Simulation summary

Gd<sub>3</sub>Ni<sub>2</sub>Si<sub>2</sub>N<sub>3</sub> (space group I4/mmm)
functional: r²SCAN
remark: the magnetic order is undecided
maximum on-site magnetic moment: 6.94 Bohr magnetons
saturation magnetic polarisation J<sub>s</sub>: 0.00 T
absolute value of the spin polarization at E<sub>F</sub>: 0.00 %
energy change from FM to the most stable non-FM ordering: -5 meV per magnetic atom

Zn2V4O9 (space group P-1)
functional: r²SCAN+U
maximum on-site magnetic moment: 1.42 Bohr magnetons
saturation magnetic polarisation J<sub>s</sub>: 0.46 T
energy change from FM to the most stable non-FM ordering: 5 meV per magnetic atom

Ca<sub>2</sub>PtIrO<sub>6</sub> (space group C2/m)
functional: r²SCAN
maximum on-site magnetic moment: 0.45 Bohr magnetons
saturation magnetic polarisation J<sub>s</sub>: 0.00 T
energy change from FM to the most stable non-FM ordering: -14 meV per magnetic atom

Sc<sub>17</sub>CrIr<sub>6</sub>O<sub>36</sub> (space group P1)
functional: r²SCAN
remark: the magnetic order is undecided
maximum on-site magnetic moment: 2.42 Bohr magnetons
saturation magnetic polarisation J<sub>s</sub>: 0.05 T
energy change from FM to the most stable non-FM ordering: 0.0 meV per magnetic atom